Calculated properties

crystal  space group  theory  result
LiAg3HfSe4  #215  r²SCAN+rVV10  volume 26 Å³ per atom
ScWN3  #161  r2SCAN  formation energy -1.1 eV per atom
TaIrSi  #62  r2SCAN  density 15.14 g/cm³; energy above competing phases -172 meV/atom; cohesive energy 7.46 eV/atom; states at Fermi level 0.17 per eV per atom
LaGaN2  #122  HSE06  calculated band gap 3.0 eV